We ran PBEsol+D3 on tetragonal Sr2CaSbBr3 [P4/mmm] and found that its electron effective mass m* is 0.35 m_e.

When tetragonal SnGeSe4 [P-42c] is calculated with TASK, the electron effective mass m* is 0.22 m_e.

When Pb2ClF5 [I4mm] is calculated with HSE, the electron effective mass m* is 0.52 m_e.

When orthorhombic RbMgCuSe2 [Cmme] is calculated with MS-B86bl, the electron effective mass m* is 0.47 m_e.

When Cs2Pb2I5Br [Amm2] is calculated with BEEF-vdW, the electron effective mass m* is 0.22 m_e.

When trigonal Li2BaCaSb2 [P-3m1] is calculated with optB88-vdW, the electron effective mass m* is 0.35 m_e.

We ran r²SCAN on rhombohedral Rb3AlGa2Bi3H3 [R3] and found that its electron effective mass m* is 0.03 m_e.

When tetragonal Cs4CuAg3Po4 [I-42m] is calculated with GGA-PBEsol (remark: doubtful: the gap is so narrow that the bands may be inverted), the electron effective mass m* is 0.06 m_e.